{"compound": "ordered Zr₂Se₀.₅S₀.₅", "space_group": "P-6m2", "method": "PBEsol", "lowest optical phonon frequency at Γ (imaginary shown as negative) [cm⁻¹]": 77.96, "phonon resistivity ρph perpendicular to c at T = 300 K [μΩ cm]": 77.16, "c-axis ρe-ph at 300 K [μΩ cm]": 107.3, "electron-phonon coupling constant λ": 0.424, "electron mean free path λ (300 K) [nm]": 3.548}